Computed values

MS0 gives CaAg2Se2 [I4/mmm] a computed direct gap E<sub>g</sub>,dir of 1.006 eV.
r²SCAN+rVV10 gives PbFe<sub>2</sub>I<sub>6</sub> [No. 12] (in the unit cell of PbMn<sub>2</sub>I<sub>6</sub>) a lowest Γ-point phonon frequency excluding acoustic modes (imaginary reported as negative) of 26.17 cm⁻¹.